Calculated properties

## theta-Al2O3, vacancy-assisted diffusion of substitutional germanium on aluminum sites, path: the lowest for long-range travel along one line, charge -2
HSE06 hybrid DFT results
remark: not checked against measurements
lowest principal value of the saddle's elastic dipole less the ground state's orientation average (positive if it expands the crystal): -8.2 eV
middle principal value of the saddle's elastic dipole less the ground state's orientation average (positive if it expands the crystal): -5.1 eV
highest principal value of the saddle's elastic dipole less the ground state's orientation average (positive if it expands the crystal): 7.4 eV

## monoclinic HfZrO4 (hafnium zirconium oxide) (Pc), interstitial copper diffusion, an ordered alloy, path: the lowest for long-range travel along one line, charge +2
DFT (PBEsol) results
remark: a rival form or path lies close; the supercell may bias an open shell's anisotropy; not checked against measurements
lowest principal value of the saddle's elastic dipole less the ground state's orientation average (positive if it expands the crystal): -3.4 eV
middle principal value of the saddle's elastic dipole less the ground state's orientation average (positive if it expands the crystal): 0.7 eV
highest principal value of the saddle's elastic dipole less the ground state's orientation average (positive if it expands the crystal): 10.5 eV

## fcc Ir (Fm-3m), Cu migration by the vacancy mechanism, path: the lowest for long-range travel, on Ir's site, paired with a vacancy of Ir
r2SCAN meta-GGA results
remark: a rival form or path lies close; the same calculation in PBEsol missed its lab check
lowest principal value of the saddle's elastic dipole less the ground state's orientation average (positive if it expands the crystal): -2.1 eV
middle principal value of the saddle's elastic dipole less the ground state's orientation average (positive if it expands the crystal): 3.5 eV
highest principal value of the saddle's elastic dipole less the ground state's orientation average (positive if it expands the crystal): 14.7 eV

## bixbyite In2O3 (Ia-3), Ca migration by the vacancy mechanism, path: the lowest for long-range travel, on In's site, paired with a vacancy of In, charge -4
HSE06 hybrid DFT results
remark: the pair may not be bound; a rival form or path lies close; not checked against measurements
lowest principal value of the saddle's elastic dipole less the ground state's orientation average (positive if it expands the crystal): -8.1 eV
middle principal value of the saddle's elastic dipole less the ground state's orientation average (positive if it expands the crystal): 2.4 eV
highest principal value of the saddle's elastic dipole less the ground state's orientation average (positive if it expands the crystal): 5.2 eV

## cubic C (Fd-3m), interstitial nitrogen diffusion, path: the lowest for long-range travel, charge 0
r2SCAN meta-GGA results
remark: this method missed its lab check
lowest principal value of the saddle's elastic dipole less the ground state's orientation average (positive if it expands the crystal): -17.8 eV
middle principal value of the saddle's elastic dipole less the ground state's orientation average (positive if it expands the crystal): -11.0 eV
highest principal value of the saddle's elastic dipole less the ground state's orientation average (positive if it expands the crystal): 29.5 eV

## monoclinic HfO2 (P2_1/c), interstitial sulfur diffusion, path: the lowest for long-range travel within one plane, charge +2
HSE06 hybrid DFT results
remark: a rival form or path lies close; not checked against measurements
lowest principal value of the saddle's elastic dipole less the ground state's orientation average (positive if it expands the crystal): -1.8 eV
middle principal value of the saddle's elastic dipole less the ground state's orientation average (positive if it expands the crystal): 9.1 eV
highest principal value of the saddle's elastic dipole less the ground state's orientation average (positive if it expands the crystal): 21.4 eV

## MnP-type NiSi, interstitial helium diffusion, path: the lowest for long-range travel along one line
DFT (PBEsol) results
remark: not checked against measurements
lowest principal value of the saddle's elastic dipole less the ground state's orientation average (positive if it expands the crystal): 1.8 eV
middle principal value of the saddle's elastic dipole less the ground state's orientation average (positive if it expands the crystal): 3.8 eV
highest principal value of the saddle's elastic dipole less the ground state's orientation average (positive if it expands the crystal): 5.7 eV

## face-centered cubic Au, vacancy-assisted diffusion of substitutional platinum on gold sites, path: the lowest for long-range travel
r2SCAN meta-GGA results
remark: a rival form or path lies close; the same calculation in PBEsol missed its lab check
lowest principal value of the saddle's elastic dipole less the ground state's orientation average (positive if it expands the crystal): 0.5 eV
middle principal value of the saddle's elastic dipole less the ground state's orientation average (positive if it expands the crystal): 1.7 eV
highest principal value of the saddle's elastic dipole less the ground state's orientation average (positive if it expands the crystal): 7.1 eV

## zincblende GaP, vacancy-assisted diffusion of substitutional germanium on gallium sites, path: the lowest for long-range travel, charge -2
HSE06 hybrid DFT results
remark: not checked against measurements
lowest principal value of the saddle's elastic dipole less the ground state's orientation average (positive if it expands the crystal): -4.4 eV
middle principal value of the saddle's elastic dipole less the ground state's orientation average (positive if it expands the crystal): -1.9 eV
highest principal value of the saddle's elastic dipole less the ground state's orientation average (positive if it expands the crystal): 5.8 eV

## cubic Sc2O3 (Ia-3), vacancy-assisted diffusion of substitutional carbon on oxygen sites, path: the lowest for long-range travel, charge 0
r2SCAN meta-GGA results
remark: a rival form or path lies close; not checked against measurements
lowest principal value of the saddle's elastic dipole less the ground state's orientation average (positive if it expands the crystal): 7.0 eV
middle principal value of the saddle's elastic dipole less the ground state's orientation average (positive if it expands the crystal): 12.4 eV
highest principal value of the saddle's elastic dipole less the ground state's orientation average (positive if it expands the crystal): 20.7 eV

## zinc-blende GaAs (F-43m), Si migration by the vacancy mechanism, path: the lowest for long-range travel, on Ga's site, paired with a vacancy of Ga, charge -2
HSE06 hybrid DFT results
remark: the same calculation in r2SCAN missed its lab check
lowest principal value of the saddle's elastic dipole less the ground state's orientation average (positive if it expands the crystal): -4.1 eV
middle principal value of the saddle's elastic dipole less the ground state's orientation average (positive if it expands the crystal): -3.1 eV
highest principal value of the saddle's elastic dipole less the ground state's orientation average (positive if it expands the crystal): 5.0 eV

## hafnon (HfSiO4), interstitial boron diffusion, path: the lowest for long-range travel along one line, charge +3
DFT (PBEsol) results
remark: not checked against measurements
lowest principal value of the saddle's elastic dipole less the ground state's orientation average (positive if it expands the crystal): -5.2 eV
middle principal value of the saddle's elastic dipole less the ground state's orientation average (positive if it expands the crystal): 4.3 eV
highest principal value of the saddle's elastic dipole less the ground state's orientation average (positive if it expands the crystal): 6.9 eV

## rutile GeO2 (P42/mnm), H migration by the interstitial mechanism, path: the lowest for long-range travel along one line, charge +1
HSE06 hybrid DFT results
remark: not checked against measurements
lowest principal value of the saddle's elastic dipole less the ground state's orientation average (positive if it expands the crystal): -3.9 eV
middle principal value of the saddle's elastic dipole less the ground state's orientation average (positive if it expands the crystal): -0.8 eV
highest principal value of the saddle's elastic dipole less the ground state's orientation average (positive if it expands the crystal): 2.7 eV

## rutile SnO2, interstitial gallium diffusion, path: the lowest for long-range travel along one line, charge +3
HSE06 hybrid DFT results
remark: not checked against measurements
lowest principal value of the saddle's elastic dipole less the ground state's orientation average (positive if it expands the crystal): 2.6 eV
middle principal value of the saddle's elastic dipole less the ground state's orientation average (positive if it expands the crystal): 2.6 eV
highest principal value of the saddle's elastic dipole less the ground state's orientation average (positive if it expands the crystal): 4.2 eV

## wurtzite ZnO (P6_3mc), vacancy-assisted diffusion of substitutional nitrogen on oxygen sites, path: the lowest for long-range travel within one plane, charge +1
DFT (PBEsol) results
remark: a rival form or path lies close; not checked against measurements
lowest principal value of the saddle's elastic dipole less the ground state's orientation average (positive if it expands the crystal): -4.2 eV
middle principal value of the saddle's elastic dipole less the ground state's orientation average (positive if it expands the crystal): 0.3 eV
highest principal value of the saddle's elastic dipole less the ground state's orientation average (positive if it expands the crystal): 4.7 eV

## cubic MgO (magnesium oxide) (Fm-3m), vacancy-assisted diffusion of substitutional tin on magnesium sites, path: the lowest for long-range travel, charge 0
r2SCAN meta-GGA results
remark: not checked against measurements
lowest principal value of the saddle's elastic dipole less the ground state's orientation average (positive if it expands the crystal): -5.7 eV
middle principal value of the saddle's elastic dipole less the ground state's orientation average (positive if it expands the crystal): -5.5 eV
highest principal value of the saddle's elastic dipole less the ground state's orientation average (positive if it expands the crystal): 17.5 eV

## hexagonal La2O3, vacancy-assisted diffusion of substitutional nitrogen on oxygen sites, path: the lowest for long-range travel within one plane, charge -1
HSE06 hybrid DFT results
remark: a rival form or path lies close; not checked against measurements
lowest principal value of the saddle's elastic dipole less the ground state's orientation average (positive if it expands the crystal): 0.1 eV
middle principal value of the saddle's elastic dipole less the ground state's orientation average (positive if it expands the crystal): 2.0 eV
highest principal value of the saddle's elastic dipole less the ground state's orientation average (positive if it expands the crystal): 3.8 eV

## theta-TaN (P-6m2), Mg migration by the vacancy mechanism, path: the lowest for long-range travel within one plane, on Ta's site, paired with a vacancy of Ta
DFT (PBEsol) results
remark: not checked against measurements
lowest principal value of the saddle's elastic dipole less the ground state's orientation average (positive if it expands the crystal): -3.1 eV
middle principal value of the saddle's elastic dipole less the ground state's orientation average (positive if it expands the crystal): -2.8 eV
highest principal value of the saddle's elastic dipole less the ground state's orientation average (positive if it expands the crystal): 6.0 eV

## rocksalt TiN, vacancy-assisted diffusion of substitutional platinum on titanium sites, path: the lowest for long-range travel
DFT (PBEsol) results
remark: not checked against measurements
lowest principal value of the saddle's elastic dipole less the ground state's orientation average (positive if it expands the crystal): 2.7 eV
middle principal value of the saddle's elastic dipole less the ground state's orientation average (positive if it expands the crystal): 3.5 eV
highest principal value of the saddle's elastic dipole less the ground state's orientation average (positive if it expands the crystal): 27.5 eV

## monoclinic ZrO2, interstitial beryllium diffusion, path: the lowest for long-range travel along one line, charge +2
HSE06 hybrid DFT results
remark: not checked against measurements
lowest principal value of the saddle's elastic dipole less the ground state's orientation average (positive if it expands the crystal): -5.2 eV
middle principal value of the saddle's elastic dipole less the ground state's orientation average (positive if it expands the crystal): 2.4 eV
highest principal value of the saddle's elastic dipole less the ground state's orientation average (positive if it expands the crystal): 9.6 eV

## fcc Al, interstitial oxygen diffusion, path: the lowest for long-range travel
r2SCAN meta-GGA results
remark: the same calculation in PBEsol missed its lab check
lowest principal value of the saddle's elastic dipole less the ground state's orientation average (positive if it expands the crystal): -1.9 eV
middle principal value of the saddle's elastic dipole less the ground state's orientation average (positive if it expands the crystal): 2.0 eV
highest principal value of the saddle's elastic dipole less the ground state's orientation average (positive if it expands the crystal): 3.2 eV

## monoclinic Ga2O3, interstitial manganese diffusion, path: the lowest for long-range travel along one line, charge +3
HSE06 hybrid DFT results
remark: a rival form or path lies close; the supercell may bias an open shell's anisotropy; not checked against measurements
lowest principal value of the saddle's elastic dipole less the ground state's orientation average (positive if it expands the crystal): -5.0 eV
middle principal value of the saddle's elastic dipole less the ground state's orientation average (positive if it expands the crystal): -2.1 eV
highest principal value of the saddle's elastic dipole less the ground state's orientation average (positive if it expands the crystal): 2.7 eV

## C54-TiSi2, vacancy-assisted diffusion of substitutional tantalum on titanium sites, path: the lowest for long-range travel
RPBE results
remark: a rival form or path lies close; not checked against measurements
lowest principal value of the saddle's elastic dipole less the ground state's orientation average (positive if it expands the crystal): 0.6 eV
middle principal value of the saddle's elastic dipole less the ground state's orientation average (positive if it expands the crystal): 9.7 eV
highest principal value of the saddle's elastic dipole less the ground state's orientation average (positive if it expands the crystal): 16.1 eV

## α-BeO, interstitial hydrogen diffusion, path: the lowest for long-range travel within one plane, charge -1
r2SCAN meta-GGA results
remark: not checked against measurements
lowest principal value of the saddle's elastic dipole less the ground state's orientation average (positive if it expands the crystal): -0.5 eV
middle principal value of the saddle's elastic dipole less the ground state's orientation average (positive if it expands the crystal): 1.9 eV
highest principal value of the saddle's elastic dipole less the ground state's orientation average (positive if it expands the crystal): 13.9 eV